Si7C6Ge (R3m, rhombohedral), at p = 8 GPa
functional: DFT-LDA
density of electronic states g(E) within roughly 0.4 eV on either side of the Fermi level: 0.123 states/eV per atom

MgZn3O4 (P3m1, trigonal), uniaxially strained by +2% along [0001]
functional: DFT (PBE)
hole eff. mass (directional harmonic avg.): 0.659 m0